r2SCAN+rVV10 gives aniline adsorbed on hydroxylated wz-ZnO(0001) slab with a bridging OH surface density of 5.6 nm⁻² (1.08 nm² surface unit cell) (remark: includes a rearrangement of the surface; the polar slab has an unscreened field) a closest approach of the molecule's N to any surface Zn atom of 2.18 Å, a closest approach of the molecule's H to any surface O atom of 1.92 Å and a sum of the Bader net atomic charges over the adsorbed molecule of 0.06 e.